formula; case; method; remark; result
amorphous In-Ga-Zn oxide (In:Ga:Zn = 5:1:6); "In atom (neighbours O at 2.06, 2.09, 2.22, 2.23 and 2.35 Å; nearest metal Zn at 3.26 Å; 2.27 Å from the defect) at an O vacancy (charge +1; the missing O was bonded to 4 In; nearest metals In at 1.7 Å, In at 2.2 Å, In at 2.3 Å, In at 2.4 Å and Zn at 3.7 Å)"; r²SCAN; "not checked against measurements; a learned potential made the glass; it may ionize in a larger cell; this method's Ga and In couplings were 30 to 70% too small in two measured radicals; the isotropic part lacks core polarization; this form is never the stable one in HSE06"; "isotropic ¹¹⁵In hyperfine coupling 236 MHz; principal ¹¹⁵In hyperfine value (smallest in size) 236 MHz; principal ¹¹⁵In hyperfine value (middle in size) 236 MHz; principal ¹¹⁵In hyperfine value (largest in size) 237 MHz"
amorphous In-Zn-O with In:Zn = 2:1; "In atom (neighbours O at 2.07, 2.10 and 2.14 Å; nearest metal Zn at 2.90 Å; 1.77 Å from the defect) with the most spin in its sphere at an O vacancy (charge +1; the missing O was bonded to 2 In and 2 Zn; nearest metals In at 1.8 Å, Zn at 2.3 Å, Zn at 2.6 Å, In at 2.6 Å and Zn at 3.3 Å)"; r²SCAN; "not checked against measurements; a learned potential made the glass; it may ionize in a larger cell; this method's Ga and In couplings were 30 to 70% too small in two measured radicals; the isotropic part lacks core polarization; this form is never the stable one in HSE06"; "isotropic ¹¹⁵In hyperfine coupling 4116 MHz; principal ¹¹⁵In hyperfine value (smallest in size) 4033 MHz; principal ¹¹⁵In hyperfine value (middle in size) 4037 MHz; principal ¹¹⁵In hyperfine value (largest in size) 4277 MHz"
amorphous In-Ga-O with In:Ga = 2:1; "In atom (neighbours O at 2.10, 2.15, 2.16, 2.20, 2.25 and 2.46 Å; nearest metal In at 3.13 Å; 5.1 Å from the defect) at an O vacancy (charge +1; the missing O was bonded to 2 In and 1 Ga; nearest metals In at 1.8 Å, In at 2.1 Å, Ga at 2.6 Å, Ga at 3.2 Å and Ga at 3.4 Å)"; LAK on r²SCAN geometries; "not checked against measurements; a learned potential made the glass; the isotropic part lacks core polarization; this form is never the stable one in HSE06"; "isotropic ¹¹⁵In hyperfine coupling 127 MHz; principal ¹¹⁵In hyperfine value (smallest in size) 123 MHz; principal ¹¹⁵In hyperfine value (middle in size) 123 MHz; principal ¹¹⁵In hyperfine value (largest in size) 135 MHz"
a-InGaZnO (In:Ga:Zn = 2:1:2); "In atom (neighbours O at 2.04, 2.14, 2.14, 2.27 and 2.29 Å; nearest metal In at 3.28 Å; 2.6 Å from the defect) at an O vacancy (charge +1; the missing O was bonded to 2 In, 1 Ga and 1 Zn; nearest metals Zn at 1.9 Å, In at 2.2 Å, Ga at 2.4 Å, In at 2.6 Å and Zn at 3.1 Å)"; r²SCAN; "not checked against measurements; a learned potential made the glass; it may ionize in a larger cell; this method's Ga and In couplings were 30 to 70% too small in two measured radicals; the isotropic part lacks core polarization; this form is never the stable one in HSE06"; "isotropic ¹¹⁵In hyperfine coupling 248 MHz; principal ¹¹⁵In hyperfine value (smallest in size) 243 MHz; principal ¹¹⁵In hyperfine value (middle in size) 244 MHz; principal ¹¹⁵In hyperfine value (largest in size) 258 MHz"
a-InGaZnO (In:Ga:Zn = 2:3:1); "In atom (neighbours O at 2.10, 2.13, 2.16, 2.21, 2.23 and 2.36 Å; nearest metal Ga at 3.03 Å; 4.51 Å from the defect) at an O vacancy holding one H (charge 0; as H on metal; the missing O was bonded to 2 Ga and 1 Zn; nearest metals Zn at 2.1 Å, In at 2.1 Å, In at 2.5 Å, Ga at 3.2 Å and Ga at 3.6 Å)"; LAK on r²SCAN geometries; "not checked against measurements; a learned potential made the glass; the isotropic part lacks core polarization; this form is never the stable one in HSE06"; "isotropic ¹¹⁵In hyperfine coupling 74.6 MHz; principal ¹¹⁵In hyperfine value (smallest in size) 72.9 MHz; principal ¹¹⁵In hyperfine value (middle in size) 73.5 MHz; principal ¹¹⁵In hyperfine value (largest in size) 77.5 MHz"
a-InGaZnO (In:Ga:Zn = 4:2:3); "In atom (neighbours O at 2.06, 2.16, 2.20, 2.22 and 2.34 Å; nearest metal Ga at 2.97 Å; 2.31 Å from the defect) at an O vacancy (charge +1; the missing O was bonded to 2 In and 2 Zn; nearest metals In at 1.9 Å, Zn at 2.2 Å, In at 2.3 Å, Zn at 2.6 Å and In at 3.4 Å)"; HSE06 on r²SCAN geometries; "not checked against measurements; a learned potential made the glass; this method's Ga and In couplings were 30 to 70% too small in two measured radicals; the isotropic part lacks core polarization; this form is never the stable one in HSE06"; "isotropic ¹¹⁵In hyperfine coupling 1200 MHz; principal ¹¹⁵In hyperfine value (smallest in size) 1152 MHz; principal ¹¹⁵In hyperfine value (middle in size) 1153 MHz; principal ¹¹⁵In hyperfine value (largest in size) 1296 MHz"
amorphous In-Zn-O with In:Zn = 1:1; "In atom (neighbours O at 2.09, 2.14, 2.14, 2.14 and 2.25 Å; nearest metal In at 2.92 Å; 4.5 Å from the defect) at an O vacancy (charge +1; the missing O was bonded to 3 In; nearest metals In at 1.9 Å, In at 2.1 Å, In at 2.7 Å, Zn at 3.0 Å and Zn at 3.3 Å)"; LAK on r²SCAN geometries; "not checked against measurements; a learned potential made the glass; the isotropic part lacks core polarization; this form is never the stable one in HSE06"; "isotropic ¹¹⁵In hyperfine coupling -27.0 MHz; principal ¹¹⁵In hyperfine value (smallest in size) -25.7 MHz; principal ¹¹⁵In hyperfine value (middle in size) -27.4 MHz; principal ¹¹⁵In hyperfine value (largest in size) -27.8 MHz"
a-InGaZnO (In:Ga:Zn = 1:3:6); "In atom (neighbours O at 2.04, 2.09, 2.18, 2.18 and 2.42 Å; nearest metal Ga at 3.04 Å; 5.27 Å from the defect) at an O vacancy holding one H (charge 0; as H on metal; the missing O was bonded to 2 In, 1 Ga and 1 Zn; nearest metals In at 1.9 Å, Zn at 2.0 Å, Ga at 2.6 Å, In at 2.6 Å and Zn at 3.0 Å)"; LAK on r²SCAN geometries; "not checked against measurements; a learned potential made the glass; the isotropic part lacks core polarization; this form is never the stable one in HSE06"; "isotropic ¹¹⁵In hyperfine coupling 87.0 MHz; principal ¹¹⁵In hyperfine value (smallest in size) 75.0 MHz; principal ¹¹⁵In hyperfine value (middle in size) 76.0 MHz; principal ¹¹⁵In hyperfine value (largest in size) 110 MHz"
InGaZnO₄ (amorphous, low density, 5.53 g/cm³); "In atom (neighbours O at 2.04, 2.05, 2.17, 2.35 and 2.52 Å; nearest metal Zn at 3.05 Å; 2.82 Å from the defect) at an O vacancy (charge +1; the missing O was bonded to 3 In and 1 Ga; nearest metals Ga at 2.2 Å, In at 2.3 Å, In at 2.4 Å, In at 2.8 Å and In at 3.0 Å)"; r²SCAN; "not checked against measurements; a learned potential made the glass; this method's Ga and In couplings were 30 to 70% too small in two measured radicals; the isotropic part lacks core polarization; this form is never the stable one in HSE06"; "isotropic ¹¹⁵In hyperfine coupling 25.0 MHz; principal ¹¹⁵In hyperfine value (smallest in size) 8.0 MHz; principal ¹¹⁵In hyperfine value (middle in size) 12.0 MHz; principal ¹¹⁵In hyperfine value (largest in size) 56.0 MHz"
a-InGaZnO (In:Ga:Zn = 3:1:2); "In atom (neighbours O at 2.09, 2.10, 2.13, 2.14 and 2.15 Å; nearest metal Ga at 3.30 Å; 5.22 Å from the defect) at an O vacancy (charge +1; the missing O was bonded to 1 In, 1 Ga and 2 Zn; nearest metals Zn at 2.1 Å, Zn at 2.1 Å, In at 2.5 Å, Ga at 2.9 Å and Ga at 3.2 Å)"; HSE06 on r²SCAN geometries; "not checked against measurements; a learned potential made the glass; it may ionize in a larger cell; this method's Ga and In couplings were 30 to 70% too small in two measured radicals; the isotropic part lacks core polarization; this form is never the stable one in HSE06"; "isotropic ¹¹⁵In hyperfine coupling 175 MHz; principal ¹¹⁵In hyperfine value (smallest in size) 173 MHz; principal ¹¹⁵In hyperfine value (middle in size) 174 MHz; principal ¹¹⁵In hyperfine value (largest in size) 179 MHz"
a-InGaZnO (In:Ga:Zn = 1:2:1); "In atom (neighbours O at 2.10, 2.13, 2.13, 2.20, 2.26 and 2.34 Å; nearest metal Zn at 3.07 Å; 4.94 Å from the defect) at an O vacancy (charge +1; the missing O was bonded to 1 In and 2 Zn; nearest metals Zn at 1.8 Å, In at 1.8 Å, Zn at 1.9 Å, Ga at 3.5 Å and Ga at 3.7 Å)"; LAK on r²SCAN geometries; "not checked against measurements; a learned potential made the glass; the isotropic part lacks core polarization; this form is never the stable one in HSE06"; "isotropic ¹¹⁵In hyperfine coupling 47.7 MHz; principal ¹¹⁵In hyperfine value (smallest in size) 46.4 MHz; principal ¹¹⁵In hyperfine value (middle in size) 46.5 MHz; principal ¹¹⁵In hyperfine value (largest in size) 50.1 MHz"
amorphous In-Ga-O with In:Ga = 1:1; "In atom (neighbours O at 2.06, 2.07, 2.10 and 2.12 Å; nearest metal Ga at 3.18 Å; 2.13 Å from the defect) at an O vacancy (charge +1; the missing O was bonded to 2 In and 1 Ga; nearest metals Ga at 2.0 Å, In at 2.1 Å, In at 2.2 Å, Ga at 3.7 Å and In at 3.7 Å)"; HSE06 on r²SCAN geometries; "not checked against measurements; a learned potential made the glass; this method's Ga and In couplings were 30 to 70% too small in two measured radicals; the isotropic part lacks core polarization; this form is never the stable one in HSE06"; "isotropic ¹¹⁵In hyperfine coupling 1002 MHz; principal ¹¹⁵In hyperfine value (smallest in size) 973 MHz; principal ¹¹⁵In hyperfine value (middle in size) 978 MHz; principal ¹¹⁵In hyperfine value (largest in size) 1057 MHz"
a-InGaZnO (In:Ga:Zn = 10:1:1); "In atom (neighbours O at 2.08, 2.09, 2.14, 2.26 and 2.28 Å; nearest metal In at 3.20 Å; 2.19 Å from the defect) at an O vacancy (charge +1; the missing O was bonded to 4 In; nearest metals In at 2.2 Å, In at 2.2 Å, In at 2.3 Å, In at 2.3 Å and In at 3.4 Å)"; r²SCAN; "not checked against measurements; a learned potential made the glass; it may ionize in a larger cell; this method's Ga and In couplings were 30 to 70% too small in two measured radicals; the isotropic part lacks core polarization; this form is never the stable one in HSE06"; "isotropic ¹¹⁵In hyperfine coupling 422 MHz; principal ¹¹⁵In hyperfine value (smallest in size) 404 MHz; principal ¹¹⁵In hyperfine value (middle in size) 405 MHz; principal ¹¹⁵In hyperfine value (largest in size) 457 MHz"
amorphous In-Ga-O with In:Ga = 1:5; "In atom (neighbours O at 2.02, 2.02, 2.07 and 2.09 Å; nearest metal Ga at 3.37 Å; 5.76 Å from the defect) at interstitial H (charge 0; as a hydroxyl; nearest metals Ga at 2.1 Å, Ga at 2.4 Å, In at 2.7 Å, Ga at 2.7 Å and Ga at 3.3 Å)"; LAK on r²SCAN geometries; "not checked against measurements; a learned potential made the glass; the isotropic part lacks core polarization; this form is never the stable one in HSE06"; "isotropic ¹¹⁵In hyperfine coupling 39.0 MHz; principal ¹¹⁵In hyperfine value (smallest in size) 38.7 MHz; principal ¹¹⁵In hyperfine value (middle in size) 38.9 MHz; principal ¹¹⁵In hyperfine value (largest in size) 39.4 MHz"
amorphous In-Ga-Zn oxide (In:Ga:Zn = 3:1:1); "In atom (neighbours O at 2.07, 2.07, 2.16, 2.19 and 2.37 Å; nearest metal In at 3.32 Å; 2.62 Å from the defect) at an O vacancy (charge +1; the missing O was bonded to 4 In; nearest metals In at 2.1 Å, In at 2.2 Å, In at 2.6 Å, In at 2.6 Å and In at 3.7 Å)"; r²SCAN; "not checked against measurements; a learned potential made the glass; the structure isn't a minimum in HSE06; it may ionize in a larger cell; this method's Ga and In couplings were 30 to 70% too small in two measured radicals; the isotropic part lacks core polarization; this form is never the stable one in HSE06"; "isotropic ¹¹⁵In hyperfine coupling 135 MHz; principal ¹¹⁵In hyperfine value (smallest in size) 133 MHz; principal ¹¹⁵In hyperfine value (middle in size) 134 MHz; principal ¹¹⁵In hyperfine value (largest in size) 139 MHz"
amorphous In-Ga-O with In:Ga = 3:1; "In atom (neighbours O at 2.06, 2.06, 2.20, 2.22, 2.37 and 2.58 Å; nearest metal Ga at 3.05 Å; 4.5 Å from the defect) at an O vacancy (charge +1; the missing O was bonded to 3 In and 1 Ga; nearest metals Ga at 1.7 Å, In at 1.9 Å, In at 2.4 Å, In at 3.2 Å and Ga at 3.4 Å)"; LAK on r²SCAN geometries; "not checked against measurements; a learned potential made the glass; it may ionize in a larger cell; the isotropic part lacks core polarization; this form is never the stable one in HSE06"; "isotropic ¹¹⁵In hyperfine coupling 150 MHz; principal ¹¹⁵In hyperfine value (smallest in size) 145 MHz; principal ¹¹⁵In hyperfine value (middle in size) 145 MHz; principal ¹¹⁵In hyperfine value (largest in size) 159 MHz"
a-InGaZnO (In:Ga:Zn = 3:2:1); "In atom (neighbours O at 2.03, 2.06, 2.10, 2.21 and 2.30 Å; nearest metal Ga at 3.13 Å; 2.44 Å from the defect) at an O vacancy (charge +1; the missing O was bonded to 3 In; nearest metals In at 2.1 Å, In at 2.4 Å, In at 3.2 Å, In at 3.3 Å and Ga at 3.5 Å)"; LAK on r²SCAN geometries; "not checked against measurements; a learned potential made the glass; it may ionize in a larger cell; the isotropic part lacks core polarization; this form is never the stable one in HSE06"; "isotropic ¹¹⁵In hyperfine coupling 494 MHz; principal ¹¹⁵In hyperfine value (smallest in size) 481 MHz; principal ¹¹⁵In hyperfine value (middle in size) 482 MHz; principal ¹¹⁵In hyperfine value (largest in size) 518 MHz"
a-InGaZnO (In:Ga:Zn = 1:3:2); metal with the most spin at an O vacancy (charge +1); HSE06 on r²SCAN geometries; "not checked against measurements; a learned potential made the glass; this method's Ga and In couplings were 30 to 70% too small in two measured radicals; the isotropic part lacks core polarization; such forms are almost never the stable ones; some sites may ionize in a larger cell"; "isotropic ¹¹⁵In hyperfine coupling (mean over 10 sites where that is In) 3609 MHz; isotropic ¹¹⁵In hyperfine coupling (lowest of 10 sites where that is In) 2573 MHz; isotropic ¹¹⁵In hyperfine coupling (highest of 10 sites where that is In) 5333 MHz; scatter (1σ) of the isotropic ¹¹⁵In hyperfine coupling (over 10 sites where that is In) 897 MHz; isotropic ¹¹⁵In hyperfine coupling (mean over the 5 sites where it's bonded to 4 O) 4067 MHz; isotropic ¹¹⁵In hyperfine coupling (mean over the 4 sites where it's bonded to 5 O) 3144 MHz"
amorphous In-Ga-Zn oxide (In:Ga:Zn = 4:1:1); "In atom (neighbours O at 2.12, 2.13, 2.14, 2.15 and 2.18 Å; nearest metal In at 2.99 Å; 2.16 Å from the defect) with the most spin in its sphere at an O vacancy (charge +1; the missing O was bonded to 4 In; nearest metals In at 2.2 Å, In at 2.3 Å, In at 2.5 Å, In at 2.7 Å and Ga at 3.3 Å)"; LAK on r²SCAN geometries; "not checked against measurements; a learned potential made the glass; it may ionize in a larger cell; the isotropic part lacks core polarization; this form is never the stable one in HSE06"; "isotropic ¹¹⁵In hyperfine coupling 1304 MHz; principal ¹¹⁵In hyperfine value (smallest in size) 1252 MHz; principal ¹¹⁵In hyperfine value (middle in size) 1254 MHz; principal ¹¹⁵In hyperfine value (largest in size) 1405 MHz"
amorphous In-Ga-Zn oxide (In:Ga:Zn = 1:4:1); "In atom (neighbours O at 2.08, 2.10, 2.13, 2.15 and 2.26 Å; nearest metal Ga at 3.10 Å; 6.3 Å from the defect) at an O vacancy holding one H (charge 0; as H on metal; the missing O was bonded to 3 Ga; nearest metals Ga at 1.8 Å, Ga at 2.0 Å, Ga at 2.3 Å, In at 2.9 Å and Zn at 3.1 Å)"; LAK on r²SCAN geometries; "not checked against measurements; a learned potential made the glass; the structure isn't a minimum in HSE06; the isotropic part lacks core polarization; this form is never the stable one in HSE06"; "isotropic ¹¹⁵In hyperfine coupling 46.5 MHz; principal ¹¹⁵In hyperfine value (smallest in size) 44.9 MHz; principal ¹¹⁵In hyperfine value (middle in size) 45.2 MHz; principal ¹¹⁵In hyperfine value (largest in size) 49.4 MHz"
amorphous In-Ga-Zn oxide (In:Ga:Zn = 2:1:1); "In atom (neighbours O at 2.11, 2.12, 2.14 and 2.16 Å; nearest metal Zn at 2.84 Å; 1.92 Å from the defect) with the most spin in its sphere at an O vacancy (charge +1; the missing O was bonded to 3 In and 1 Zn; nearest metals In at 1.9 Å, Zn at 2.2 Å, In at 2.3 Å, In at 2.4 Å and Ga at 3.3 Å)"; LAK on r²SCAN geometries; "not checked against measurements; a learned potential made the glass; the isotropic part lacks core polarization; this form is never the stable one in HSE06"; "isotropic ¹¹⁵In hyperfine coupling 2962 MHz; principal ¹¹⁵In hyperfine value (smallest in size) 2876 MHz; principal ¹¹⁵In hyperfine value (middle in size) 2885 MHz; principal ¹¹⁵In hyperfine value (largest in size) 3126 MHz"
a-InGaZnO (In:Ga:Zn = 1:1:4); "In atom (neighbours O at 2.09, 2.11, 2.11, 2.16 and 2.22 Å; nearest metal Zn at 2.96 Å; 4.81 Å from the defect) at an O vacancy holding one H (charge 0; as H on metal; the missing O was bonded to 1 Ga and 2 Zn; nearest metals Ga at 1.8 Å, Zn at 1.9 Å, Zn at 2.1 Å, Zn at 3.2 Å and Zn at 3.2 Å)"; r²SCAN; "not checked against measurements; a learned potential made the glass; this method's Ga and In couplings were 30 to 70% too small in two measured radicals; the isotropic part lacks core polarization; this form is never the stable one in HSE06"; "isotropic ¹¹⁵In hyperfine coupling 86.9 MHz; principal ¹¹⁵In hyperfine value (smallest in size) 83.9 MHz; principal ¹¹⁵In hyperfine value (middle in size) 84.3 MHz; principal ¹¹⁵In hyperfine value (largest in size) 92.5 MHz"
a-InGaZnO (In:Ga:Zn = 1:1:2); "In atom (neighbours O at 2.10, 2.19, 2.21 and 2.24 Å; nearest metal Zn at 3.06 Å; 2.08 Å from the defect) with the most spin in its sphere at an O vacancy (charge +1; the missing O was bonded to 2 In and 1 Ga; nearest metals In at 2.1 Å, Ga at 2.5 Å, In at 2.6 Å, Zn at 3.1 Å and In at 4.0 Å)"; HSE06 on r²SCAN geometries; "not checked against measurements; a learned potential made the glass; this method's Ga and In couplings were 30 to 70% too small in two measured radicals; the isotropic part lacks core polarization; this form is never the stable one in HSE06"; "isotropic ¹¹⁵In hyperfine coupling 5225 MHz; principal ¹¹⁵In hyperfine value (smallest in size) 5139 MHz; principal ¹¹⁵In hyperfine value (middle in size) 5151 MHz; principal ¹¹⁵In hyperfine value (largest in size) 5383 MHz"
amorphous In-Ga-O with In:Ga = 1:2; "In atom (neighbours O at 2.08, 2.13, 2.17, 2.18, 2.25 and 2.36 Å; nearest metal Ga at 2.98 Å; 6.02 Å from the defect) at an O vacancy holding one H (charge 0; as H on metal; the missing O was bonded to 2 In and 1 Ga; nearest metals Ga at 1.6 Å, In at 2.2 Å, In at 2.7 Å, Ga at 3.1 Å and Ga at 3.4 Å)"; HSE06 on r²SCAN geometries; "not checked against measurements; a learned potential made the glass; this method's Ga and In couplings were 30 to 70% too small in two measured radicals; the isotropic part lacks core polarization; this form is never the stable one in HSE06"; "isotropic ¹¹⁵In hyperfine coupling 229 MHz; principal ¹¹⁵In hyperfine value (smallest in size) 222 MHz; principal ¹¹⁵In hyperfine value (middle in size) 223 MHz; principal ¹¹⁵In hyperfine value (largest in size) 243 MHz"
a-InGaZnO (In:Ga:Zn = 5:1:3); "In atom (neighbours O at 2.03, 2.05, 2.10 and 2.12 Å; nearest metal In at 3.18 Å; 2.35 Å from the defect) at an O vacancy (charge +1; the missing O was bonded to 4 In; nearest metals In at 2.0 Å, In at 2.3 Å, In at 2.4 Å, In at 2.6 Å and In at 3.7 Å)"; r²SCAN; "not checked against measurements; a learned potential made the glass; it may ionize in a larger cell; this method's Ga and In couplings were 30 to 70% too small in two measured radicals; the isotropic part lacks core polarization; this form is never the stable one in HSE06"; "isotropic ¹¹⁵In hyperfine coupling 154 MHz; principal ¹¹⁵In hyperfine value (smallest in size) 147 MHz; principal ¹¹⁵In hyperfine value (middle in size) 149 MHz; principal ¹¹⁵In hyperfine value (largest in size) 164 MHz"